First-principles data

Formula, Space group, System, Theory, Longest distance from Ni to its first shell of neighbours [Å], Mean transverse strain [%]
CaLaNiCu, Amm2, -4.5% uniaxial strain along [001], r2SCAN, 2.519, 1.552